| crystal | case | functional | remark | shift in adsorption energy vs. the clean surface (positive if weaker) [eV] |
|---|---|---|---|---|
| Rh(acac)(CO)2 adsorbed on Rh(211) precovered with 5.6 CH3 per nm² | 1.78 nm² cell, acac: acetylacetonate | rev-vdW-DF2 | this method missed its lab check on clean surfaces; an adsorbed state may be short-lived | 1.78 |
| BH2 on the Ru(0001) surface at a hexafluoroacetylacetonate precoverage of 1.3 nm⁻² | 1.59 nm² cell, hfac: hexafluoroacetylacetonate | optB88-vdW//rev-vdW-DF2 | the same calculation in rev-vdW-DF2 missed its lab check on clean surfaces; the clean surface's cell may differ in width | -0.05 |
| Al(CH3)2 adsorbed on Al-terminated θ-CuAl2(001) precovered with 1.1 iPr-amd per nm² | 1.83 nm² cell, iPr-amd: N,N'-diisopropylacetamidinate | r2SCAN+rVV10//rev-vdW-DF2 | the same calculation in rev-vdW-DF2 missed its lab check on clean surfaces; the clean surface's cell may differ in width | 0.07 |
| (CH3)2NNH2 on the Ir(111) surface at a hexafluoroacetylacetonate precoverage of 1.9 nm⁻² | 1.61 nm² cell, hfac: hexafluoroacetylacetonate | RPBE//rev-vdW-DF2 | the same calculation in rev-vdW-DF2 missed its lab check on clean surfaces; the clean surface's cell may differ in width | 0.26 |
| Mo(N(CH3)2)4 adsorbed on Mo(321) precovered with 3.0 N(CH3)2 per nm² | A = 1.67 nm² | rev-vdW-DF2 | this method missed its lab check on clean surfaces; an adsorbed state may be short-lived | 2.30 |
| atomic Cl adsorbed on Si-terminated CoSi2(111) precovered with 2.7 Me-amd per nm² | 1.49 nm² cell, Me-amd: N,N'-dimethylacetamidinate | optB88-vdW//rev-vdW-DF2 | the same calculation in rev-vdW-DF2 missed its lab check on clean surfaces; the layer rearranges into a lower form than its reference; the layer has a lower arrangement that the search missed; the clean surface's cell may differ in width | -0.61 |
| NiCl2 on the Ni/Si-terminated (111) surface of NiSi at an initial Cl coverage of 6.9 atoms nm⁻² | A = 1.16 nm² | r2SCAN+rVV10//rev-vdW-DF2 | the same calculation in rev-vdW-DF2 missed its lab check on clean surfaces; the layer rearranges into a higher form than its reference, and a lower one may exist; it may split as it lands | 1.73 |